r2SCAN+rVV10 predicts that TaTi3Si4 (Pm) (remark: doubtful: it includes the strain energy of another functional's geometry) has an E_f of -0.74 eV/atom. PBE gives Al3SbAs2 (P3m1) (-4.5% biaxial strain in the (0001) plane) a cell length a of 3.983 Å, a cell length c of 10.47 Å, a D_calc of 4.068 g cm⁻³, an average nearest-neighbour interatomic distance of 2.476 Å, a min. As–1NN distance of 2.454 Å and a maximum first-shell As–neighbour separation r_max of 2.479 Å. rVV10 predicts that Ga4TeSeS2 (P3m1) (remark: without LO-TO splitting) has a maximum zone-center phonon frequency (no LO-TO splitting) of 301 cm^-1. Experiment gives ZnSnO3 (R3c) a band gap of 3.4 eV. PBE+D3(BJ) gives LN-type ZnSnO3 a calculated smallest valence-to-conduction band gap at the same k-point of 1.310 eV.